Calculated properties

Within vdW-DF2, Cd2 Hg2 S1 Se2 Te1 (#6) is found to have a highest Γ-point phonon frequency of the simulation cell of 208.8 cm⁻¹.
Within hybrid DFT (HSE06), ThCr2Si2-type SrCo2Si2 is found to have a cell volume per atom of 16.3 Å³ per atom.
Sc2Pd4ZnGa (P4/mmm) was studied in DFT (r2SCAN), where its theoretical density equals 8.534 g/cm3, its average nearest-neighbour interatomic distance equals 2.739 Å, its cell parameter a equals 4.455 Å, its lattice parameter c equals 6.379 Å and its Pd-site bond length averaged over the 8 nearest neighbours equals 2.740 Å.
Within DFT (LDA), Au2 Sb1 Sn1 (#166) (biaxially strained by +1.5% in the (11-20) plane) is found to have a cell volume per atom of 22.3 Å³ per atom.